DFT results

At the r2SCAN+rVV10 level, BiLa₅Sb₄ (Immm, orthorhombic) shows a plasma energy of 1.00 eV, a r.m.s. Fermi speed of 4.21 ×10⁵ m/s, an interconnect figure of merit ρλ of 217 ×10⁻¹⁶ Ω m², an ω_p,min of 0.99 eV, a largest intraband plasma frequency of 1.00 eV and an electrical resistivity times electron mean free path (ρ·λ) for transport along the best axis of 214 ×10⁻¹⁶ Ω m².

According to r2SCAN meta-GGA, Sr2Ca4As3F2 (I4/mmm) has a plasma energy of 1.91 eV, a r.m.s. Fermi speed of 3.40 ×10⁵ m/s, an interconnect figure of merit ρλ of 49.1 ×10⁻¹⁶ Ω m², an ω_p,min of 0.36 eV, a largest intraband plasma frequency of 2.32 eV and an electrical resistivity times electron mean free path (ρ·λ) for transport along the best axis of 33.3 ×10⁻¹⁶ Ω m².

According to r2SCAN meta-GGA, Al₄PdIr₃ (P4/mmm, tetragonal) has a plasma energy of 4.27 eV, a r.m.s. Fermi speed of 6.06 ×10⁵ m/s, an interconnect figure of merit ρλ of 18.1 ×10⁻¹⁶ Ω m², an ω_p,min of 3.86 eV, a largest intraband plasma frequency of 4.46 eV and an electrical resistivity times electron mean free path (ρ·λ) for transport along the best axis of 16.6 ×10⁻¹⁶ Ω m².

At the r2SCAN meta-GGA level, SrGaTeO6 (P-31c) shows a plasma energy of 0.74 eV, a r.m.s. Fermi speed of 0.55 ×10⁵ m/s, an interconnect figure of merit ρλ of 54.7 ×10⁻¹⁶ Ω m², an ω_p,min of 0.68 eV, a largest intraband plasma frequency of 0.85 eV and an electrical resistivity times electron mean free path (ρ·λ) for transport along the best axis of 40.8 ×10⁻¹⁶ Ω m².

According to r2SCAN meta-GGA, Hf6NiGe2 (P-62m) has a plasma energy of 3.52 eV, a r.m.s. Fermi speed of 3.52 ×10⁵ m/s, an interconnect figure of merit ρλ of 14.4 ×10⁻¹⁶ Ω m², an ω_p,min of 2.12 eV, a largest intraband plasma frequency of 5.32 eV and an electrical resistivity times electron mean free path (ρ·λ) for transport along the best axis of 6.45 ×10⁻¹⁶ Ω m².

At the r2SCAN meta-GGA level, Mg2Pd3Au4 (C2/m) shows a plasma energy of 5.69 eV, a r.m.s. Fermi speed of 8.16 ×10⁵ m/s, an interconnect figure of merit ρλ of 13.0 ×10⁻¹⁶ Ω m², an ω_p,min of 5.32 eV, a largest intraband plasma frequency of 5.87 eV and an electrical resistivity times electron mean free path (ρ·λ) for transport along the best axis of 12.4 ×10⁻¹⁶ Ω m².

At the r2SCAN meta-GGA level, CuCaSrGeSi₂ (Fmmm, orthorhombic) shows a plasma energy of 1.98 eV, a r.m.s. Fermi speed of 5.17 ×10⁵ m/s, an interconnect figure of merit ρλ of 66.2 ×10⁻¹⁶ Ω m², an ω_p,min of 1.49 eV, a largest intraband plasma frequency of 2.20 eV and an electrical resistivity times electron mean free path (ρ·λ) for transport along the best axis of 52.5 ×10⁻¹⁶ Ω m².

At the r2SCAN meta-GGA level, La2Mg4RhAg (Amm2) shows a plasma energy of 2.89 eV, a r.m.s. Fermi speed of 3.85 ×10⁵ m/s, an interconnect figure of merit ρλ of 24.1 ×10⁻¹⁶ Ω m², an ω_p,min of 2.00 eV, a largest intraband plasma frequency of 3.77 eV and an electrical resistivity times electron mean free path (ρ·λ) for transport along the best axis of 14.8 ×10⁻¹⁶ Ω m².

According to r2SCAN meta-GGA, Ag₂PtPdBa₆ (P2₁/c, monoclinic) has a plasma energy of 1.57 eV, a r.m.s. Fermi speed of 2.51 ×10⁵ m/s, an interconnect figure of merit ρλ of 53.8 ×10⁻¹⁶ Ω m², an ω_p,min of 1.43 eV, a largest intraband plasma frequency of 1.77 eV and an electrical resistivity times electron mean free path (ρ·λ) for transport along the best axis of 42.2 ×10⁻¹⁶ Ω m².

According to r2SCAN+rVV10, VTeSe (C2/m) has a plasma energy of 2.19 eV, a r.m.s. Fermi speed of 3.44 ×10⁵ m/s, an interconnect figure of merit ρλ of 43.6 ×10⁻¹⁶ Ω m², an ω_p,min of 0.80 eV, a largest intraband plasma frequency of 3.36 eV and an electrical resistivity times electron mean free path (ρ·λ) for transport along the best axis of 22.9 ×10⁻¹⁶ Ω m².

At the r2SCAN meta-GGA level, Pt₂NdB (P6₂22, hexagonal) shows a plasma energy of 2.24 eV, a r.m.s. Fermi speed of 3.57 ×10⁵ m/s, an interconnect figure of merit ρλ of 39.7 ×10⁻¹⁶ Ω m², an ω_p,min of 1.98 eV, a largest intraband plasma frequency of 2.67 eV and an electrical resistivity times electron mean free path (ρ·λ) for transport along the best axis of 26.9 ×10⁻¹⁶ Ω m².

At the r2SCAN meta-GGA level, InAu₄CuMg₂ (R3̄m, rhombohedral) shows a plasma energy of 7.62 eV, a r.m.s. Fermi speed of 12.5 ×10⁵ m/s, an interconnect figure of merit ρλ of 10.9 ×10⁻¹⁶ Ω m², an ω_p,min of 7.39 eV, a largest intraband plasma frequency of 7.73 eV and an electrical resistivity times electron mean free path (ρ·λ) for transport along the best axis of 10.5 ×10⁻¹⁶ Ω m².

According to r2SCAN meta-GGA, TiHf₅ (P6̄2m, hexagonal) has a plasma energy of 3.36 eV, a r.m.s. Fermi speed of 3.67 ×10⁵ m/s, an interconnect figure of merit ρλ of 16.9 ×10⁻¹⁶ Ω m², an ω_p,min of 3.25 eV, a largest intraband plasma frequency of 3.58 eV and an electrical resistivity times electron mean free path (ρ·λ) for transport along the best axis of 13.4 ×10⁻¹⁶ Ω m².

At the r2SCAN meta-GGA level, GaCuNb₄C₂ (P6̄m2, hexagonal) shows a plasma energy of 2.87 eV, a r.m.s. Fermi speed of 3.20 ×10⁵ m/s, an interconnect figure of merit ρλ of 21.3 ×10⁻¹⁶ Ω m², an ω_p,min of 1.97 eV, a largest intraband plasma frequency of 3.23 eV and an electrical resistivity times electron mean free path (ρ·λ) for transport along the best axis of 16.6 ×10⁻¹⁶ Ω m².

At the r2SCAN meta-GGA level, TaNb2Rh3 (P4/mmm) shows a plasma energy of 6.91 eV, a r.m.s. Fermi speed of 6.19 ×10⁵ m/s, an interconnect figure of merit ρλ of 6.74 ×10⁻¹⁶ Ω m², an ω_p,min of 6.57 eV, a largest intraband plasma frequency of 7.08 eV and an electrical resistivity times electron mean free path (ρ·λ) for transport along the best axis of 6.19 ×10⁻¹⁶ Ω m².

According to r2SCAN meta-GGA, ordered RhIn₀.₅Al₀.₅ (P4/mmm, tetragonal) has a plasma energy of 5.39 eV, a r.m.s. Fermi speed of 7.39 ×10⁵ m/s, an interconnect figure of merit ρλ of 13.7 ×10⁻¹⁶ Ω m², an ω_p,min of 5.06 eV, a largest intraband plasma frequency of 6.00 eV and an electrical resistivity times electron mean free path (ρ·λ) for transport along the best axis of 9.73 ×10⁻¹⁶ Ω m².

At the r2SCAN meta-GGA level, Zr5Pb3Sn (P63/mcm) shows a plasma energy of 2.80 eV, a r.m.s. Fermi speed of 3.66 ×10⁵ m/s, an interconnect figure of merit ρλ of 24.3 ×10⁻¹⁶ Ω m², an ω_p,min of 2.27 eV, a largest intraband plasma frequency of 3.64 eV and an electrical resistivity times electron mean free path (ρ·λ) for transport along the best axis of 15.6 ×10⁻¹⁶ Ω m².

At the r2SCAN meta-GGA level, Rh₆VHf (P4/mmm, tetragonal) shows a plasma energy of 5.28 eV, a r.m.s. Fermi speed of 5.10 ×10⁵ m/s, an interconnect figure of merit ρλ of 9.72 ×10⁻¹⁶ Ω m², an ω_p,min of 4.90 eV, a largest intraband plasma frequency of 5.46 eV and an electrical resistivity times electron mean free path (ρ·λ) for transport along the best axis of 9.25 ×10⁻¹⁶ Ω m².

At the r2SCAN meta-GGA level, MnAsS (Pmn2₁, orthorhombic) shows a plasma energy of 2.50 eV, a r.m.s. Fermi speed of 3.78 ×10⁵ m/s, an interconnect figure of merit ρλ of 32.6 ×10⁻¹⁶ Ω m², an ω_p,min of 1.97 eV, a largest intraband plasma frequency of 2.85 eV and an electrical resistivity times electron mean free path (ρ·λ) for transport along the best axis of 25.4 ×10⁻¹⁶ Ω m².

At the r2SCAN meta-GGA level, Pt₃Ni₂ (R3̄m, rhombohedral) shows a plasma energy of 6.47 eV, a r.m.s. Fermi speed of 6.99 ×10⁵ m/s, an interconnect figure of merit ρλ of 8.64 ×10⁻¹⁶ Ω m², an ω_p,min of 2.15 eV, a largest intraband plasma frequency of 7.78 eV and an electrical resistivity times electron mean free path (ρ·λ) for transport along the best axis of 6.08 ×10⁻¹⁶ Ω m².

According to r2SCAN meta-GGA, Al₃Ag₇Ca₂ (P2/m, monoclinic) has a plasma energy of 5.44 eV, a r.m.s. Fermi speed of 7.46 ×10⁵ m/s, an interconnect figure of merit ρλ of 13.6 ×10⁻¹⁶ Ω m², an ω_p,min of 4.33 eV, a largest intraband plasma frequency of 6.20 eV and an electrical resistivity times electron mean free path (ρ·λ) for transport along the best axis of 10.8 ×10⁻¹⁶ Ω m².

At the r2SCAN+U level, RuFe₂Sr₃O₉ (P4/mmm, tetragonal) shows a plasma energy of 1.71 eV, a r.m.s. Fermi speed of 4.73 ×10⁵ m/s, an interconnect figure of merit ρλ of 79.9 ×10⁻¹⁶ Ω m², an ω_p,min of 0.16 eV, a largest intraband plasma frequency of 2.09 eV and an electrical resistivity times electron mean free path (ρ·λ) for transport along the best axis of 53.4 ×10⁻¹⁶ Ω m².

According to r2SCAN meta-GGA, Au₄Pd₃Hf₂ (C2/m, monoclinic) has a plasma energy of 3.53 eV, a r.m.s. Fermi speed of 5.32 ×10⁵ m/s, an interconnect figure of merit ρλ of 22.2 ×10⁻¹⁶ Ω m², an ω_p,min of 3.12 eV, a largest intraband plasma frequency of 4.01 eV and an electrical resistivity times electron mean free path (ρ·λ) for transport along the best axis of 17.9 ×10⁻¹⁶ Ω m².

At the r2SCAN+rVV10 level, Bi₈Pt₃Ca₄ (P4̄m2, tetragonal) shows a plasma energy of 4.39 eV, a r.m.s. Fermi speed of 6.37 ×10⁵ m/s, an interconnect figure of merit ρλ of 18.7 ×10⁻¹⁶ Ω m², an ω_p,min of 1.62 eV, a largest intraband plasma frequency of 5.25 eV and an electrical resistivity times electron mean free path (ρ·λ) for transport along the best axis of 13.5 ×10⁻¹⁶ Ω m².

At the r2SCAN meta-GGA level, Au₄Ca₃Ge₄ (Immm, orthorhombic) shows a plasma energy of 4.36 eV, a r.m.s. Fermi speed of 6.00 ×10⁵ m/s, an interconnect figure of merit ρλ of 16.6 ×10⁻¹⁶ Ω m², an ω_p,min of 4.06 eV, a largest intraband plasma frequency of 4.77 eV and an electrical resistivity times electron mean free path (ρ·λ) for transport along the best axis of 14.9 ×10⁻¹⁶ Ω m².

According to r2SCAN meta-GGA, PdRh₈La₃ (R3̄m, rhombohedral) has a plasma energy of 3.65 eV, a r.m.s. Fermi speed of 3.30 ×10⁵ m/s, an interconnect figure of merit ρλ of 13.1 ×10⁻¹⁶ Ω m², an ω_p,min of 2.58 eV, a largest intraband plasma frequency of 4.09 eV and an electrical resistivity times electron mean free path (ρ·λ) for transport along the best axis of 10.7 ×10⁻¹⁶ Ω m².

According to r2SCAN meta-GGA, Zr4Ti2Zn3C3 (C2/c) has a plasma energy of 2.56 eV, a r.m.s. Fermi speed of 2.67 ×10⁵ m/s, an interconnect figure of merit ρλ of 21.9 ×10⁻¹⁶ Ω m², an ω_p,min of 1.55 eV, a largest intraband plasma frequency of 3.01 eV and an electrical resistivity times electron mean free path (ρ·λ) for transport along the best axis of 16.4 ×10⁻¹⁶ Ω m².

At the r2SCAN meta-GGA level, MnFeOTe (P21/m) shows a plasma energy of 1.61 eV, a r.m.s. Fermi speed of 2.62 ×10⁵ m/s, an interconnect figure of merit ρλ of 67.6 ×10⁻¹⁶ Ω m², an ω_p,min of 0.49 eV, a largest intraband plasma frequency of 2.56 eV and an electrical resistivity times electron mean free path (ρ·λ) for transport along the best axis of 32.7 ×10⁻¹⁶ Ω m².

According to r2SCAN+rVV10, Ag2SnTe3 (Imm2) has a plasma energy of 0.86 eV, a r.m.s. Fermi speed of 3.20 ×10⁵ m/s, an interconnect figure of merit ρλ of 232 ×10⁻¹⁶ Ω m², an ω_p,min of 0.61 eV, a largest intraband plasma frequency of 1.18 eV and an electrical resistivity times electron mean free path (ρ·λ) for transport along the best axis of 129 ×10⁻¹⁶ Ω m².

According to r2SCAN meta-GGA, In₄Zr₃Li (P4/mmm, tetragonal) has a plasma energy of 4.49 eV, a r.m.s. Fermi speed of 5.75 ×10⁵ m/s, an interconnect figure of merit ρλ of 14.7 ×10⁻¹⁶ Ω m², an ω_p,min of 3.05 eV, a largest intraband plasma frequency of 5.06 eV and an electrical resistivity times electron mean free path (ρ·λ) for transport along the best axis of 11.7 ×10⁻¹⁶ Ω m².

According to r2SCAN meta-GGA, Zr4Ru7Si6 (Im-3m) has a plasma energy of 1.59 eV, a r.m.s. Fermi speed of 1.70 ×10⁵ m/s and an interconnect figure of merit ρλ of 34.7 ×10⁻¹⁶ Ω m².

According to r2SCAN meta-GGA, Sn₂ScY₃C (Immm, orthorhombic) has a plasma energy of 0.97 eV, a r.m.s. Fermi speed of 4.04 ×10⁵ m/s, an interconnect figure of merit ρλ of 231 ×10⁻¹⁶ Ω m², an ω_p,min of 0.78 eV, a largest intraband plasma frequency of 1.14 eV and an electrical resistivity times electron mean free path (ρ·λ) for transport along the best axis of 188 ×10⁻¹⁶ Ω m².